First-principles data

tetragonal Al8Fe4Hf in I4/mmm, at 5 gigapascals by HISS → density of states within about 0.4 eV of the Fermi energy 0.283 states/eV per atom, electron spin polarization in an energy window around EF -23.30 %, maximum site-projected spin moment 2.591 μB
monoclinic ordered Sr0.5Ca0.5Mn4As2 in P2/m by HSE06 (remark: doubtful: the result may owe much to the strain of another method's geometry) → density of states within about 0.4 eV of the Fermi energy 0.306 states/eV per atom, electron spin polarization in an energy window around EF -50.85 %, maximum site-projected spin moment 4.103 μB
BaNbP2O8 in P-3m1, +2.25% shear strain between [0001] and [1-100] by TM (remark: doubtful: a missing or small moment may come from starting with too little spin, or none) → density of states within about 0.4 eV of the Fermi energy 0.380 states/eV per atom
monoclinic SnCa3Ge5P6 in Cm by MS0 → density of states within about 0.4 eV of the Fermi energy 0.090 states/eV per atom
Mn4GaAl3 in Pmmm, spins ferromagnetic by PBEsol → density of states within about 0.4 eV of the Fermi energy 0.579 states/eV per atom, electron spin polarization in an energy window around EF -37.92 %, maximum site-projected spin moment 2.367 μB
orthorhombic NaInO in Pmmm, at 2.5 gigapascals by SCAN → density of states within about 0.4 eV of the Fermi energy 0.208 states/eV per atom
tetragonal Mn2BaPSb in I4mm, (100)-layered antiferromagnetic order by r2SCAN → density of states within about 0.4 eV of the Fermi energy 0.227 states/eV per atom, maximum site-projected spin moment 3.563 μB
Fe5Ge2Si in Fmmm by r2SCAN (remark: not the ground state) → density of states within about 0.4 eV of the Fermi energy 0.499 states/eV per atom, maximum site-projected spin moment 3.069 μB
Hg8Cd2SeS5Te4 in Cm, on the lattice of Pb8Cd2SeS5Te4 by PBEsol → density of states within about 0.4 eV of the Fermi energy 0.250 states/eV per atom
trigonal ordered Hf1.5Ti0.5CS in P-3m1, (0001) in-plane biaxial strain of +2.4%, no out-of-plane cell relaxation by r2SCAN (remark: doubtful: the average over energy may be far from the value at the Fermi level itself, and can even change the other way) → density of states within about 0.4 eV of the Fermi energy 0.241 states/eV per atom
trigonal ordered Ta0.5Nb0.5S2 in P-3m1, biaxially strained by +1% in the (0001) plane by HSE12s → density of states within about 0.4 eV of the Fermi energy 0.602 states/eV per atom
monoclinic GaB5N3P3 in Cm by MS-B86bl → density of states within about 0.4 eV of the Fermi energy 0.136 states/eV per atom
cubic AlNiCoNb in F-43m by r2SCAN → density of states within about 0.4 eV of the Fermi energy 0.651 states/eV per atom, electron spin polarization in an energy window around EF -43.28 %
monoclinic Al7Cu6Co in P2/m, biaxially strained by -0.75% in the (001) plane by PBEsol (remark: doubtful: the k-mesh, or the interpolation on it, may be too coarse) → density of states within about 0.4 eV of the Fermi energy 0.252 states/eV per atom
SnPb8Si3 in P3m1 by r2SCAN → density of states within about 0.4 eV of the Fermi energy 0.479 states/eV per atom
tetragonal Mo4WSi3 in I4/mcm, +1.5% shear, axes [100] and [001] by r2SCAN → density of states within about 0.4 eV of the Fermi energy 0.616 states/eV per atom, ΔE vs. the undeformed cell 1.107 meV/atom, shear stress τ 1.664 GPa